When La6RhCo2 [P-31m, #162] is calculated with AM05, the electronic DOS in a window of about ±0.2 eV centered on the Fermi energy is 0.907 states/eV per atom. We ran DFT-r2SCAN on Ru2CuAl3 [P4/mmm, #123] and found that its a-axis lattice constant is 3.036 Å, its lattice parameter c is 8.592 Å, its ρ is 7.269 g/cc, its ⟨d_NN⟩ is 2.545 Å and its minimum distance between any two atoms is 2.509 Å. When MgY2AlN [P4/mmm, #123] is calculated with DFT-PBEsol, the electronic DOS in a window of about ±0.4 eV centered on the Fermi energy is 0.254 states/eV per atom. We ran DFT-HSE06 on TiAlNb2C4 [C2/m] and found that its calculated band gap E_g is 0.00 eV. When Sc4RhInGa2(10-10) [R-3m, #166] (6.8 Å thick film) is calculated with r2SCAN+SOC, the electronic DOS in a window of about ±0.2 eV centered on the Fermi energy is 0.660 states/eV per atom. We ran mTASK on MgAg2SiTeS3 [Cm, #8] and found that its electron effective mass m* is 0.32 m_e. When Mg_Cu in AgCuS [Cmcm, #63] (x_Mg = 25%) is calculated with DFT-PBEsol, the calculated energy of the lowest unoccupied state relative to the highest occupied state is 0.000 eV. When CaCO3 [P-1, #2] is calculated with DFT-HSE06, the ΔH_f is -2.35 eV atom⁻¹. In the lab, CaCO3 (R-3c) shows a formation enthalpy of -1206.9 kJ/mol (298 K). When MnFe3Co(010) [Cm, #8] (3.9 Å thick film) is calculated with DFT-HSE06 (remark: doubtful), the electron work function is 4.83 eV. When Al_Zn (next to 2 Se and 2 Te) in HgZnSeTe [P1, #1] (1 of 8 replaced) is calculated with DFT-r2SCAN, the a-axis lattice constant is 4.365 Å, the unit cell dimension b is 7.480 Å, the lattice parameter c is 7.561 Å, the average distance from the dopant site to its 4 nearest neighbors is 2.535 Å and the atomic volume change ΔΩ/Ω_0 is 1.254 %. When Cd3ZnSTe3 [Amm2, #38] is calculated with Stillinger-Weber (force field), the cell volume per atom is 29.9 Å3/atom. We ran HISS+SOC on ZnGa4As4S(11-20) [R3m, #160] (4.0 Å thick film) and found that its calculated smallest valence-to-conduction band gap at the same k-point is 2.736 eV.